Ir2PtNi (I-4m2, tetragonal), (001)-plane biaxial strain: +0.75%
functional: vdW-DF-cx
mean density of states in a window of roughly ±0.2 eV centred on E_F: 1.194 states/eV per atom
mean Fermi speed: 3.360 10⁵ m/s
energy relative to the unstrained structure: 2.471 meV per atom
average of the two in-plane principal stresses (tension taken as positive): 3.217 GPa

TaV2C2 (R-3m)
functional: AM05
mean density of states in a window of roughly ±0.2 eV centred on E_F: 0.524 states/eV per atom